Simulation summary

Compound & Case & Functional & Remark & TS energy relative to separated reactants [eV] & Surface reaction barrier starting from the adsorbed state [eV] & TS energy on the inhibited surface relative to that on the uninhibited surface, each at its best site [eV] & Energy of the adsorbed products relative to the separated reactants [eV] & Reaction energy from the separated reactants to the separated products [eV] \\
\hline
methylated amorphous SiO₂ with 2.8 Si-CH₃/nm² and 1.4 OH/nm² (model of SiOCH) & reaction O-H* + Ru(EtCp)2 → O-Ru(EtCp)* + EtCpH (Ru(EtCp)2 = bis(ethylcyclopentadienyl)ruthenium) at a full inhibitor layer of octylphosphonic acid (bound by OctPO3H2 + OH* → PC8H18O3* + H2O; 0.7 per nm²), slab cell with a surface area of 1.45 nm² & r2SCAN+rVV10 & not checked against measurements; one patch of a glass that a learned potential made; the slab may have a lower form & 1.60 & 2.50 & 0.42 & 0.89 & 2.33 \\